a mean-field microkinetic model on RPBE//rev-vdW-DF2 (worse than guessing on published processes) gives thermal ALD of Rh on Rh(111) from Rh(MeCp)(chd), then O2, then H2 (doses: 10 Pa for 2 s then 100 Pa for 10 s then 100 Pa for 10 s, with 5 s purges, chd: 1,3-cyclohexadiene) (remark: this model missed its lab check; the model has no sink for the precursor's carbon, so any that stays limits growth; etching; that may be false, as this functional puts deposition too far uphill; the outcome rests on a by-product's vapour pressure, which is very unsure; etching may be this functional's error) a net Rh growth per cycle (400 °C) of -1.5 atoms/nm².